{"compound": "V_C near the interface of SiO2 on the polar faces of 4H-SiC, model 3", "system": "3.2 Å into the 4H-SiC from interface 2, the C face, (000-1), of 4H-SiC against SiO2, at a site bonded to 4 Si", "method": "HSE06", "remark": "one site in one model; a metastable level; the carrier is trapped on other atoms nearby; involves a charge that breaks a bond of the interface's own; this method missed its lab check", "thermodynamic charge-state transition energy (-1/-2) measured from the valence band top of 4H-SiC [eV]": 2.50, "E_CBM − ε(-1/-2) in 4H-SiC [eV]": 0.63, "E(-1/-2) − EV, with EV of amorphous SiO2 [eV]": 5.18, "energy from the -1/-2 transition level up to the amorphous SiO2 CBM [eV]": 2.29}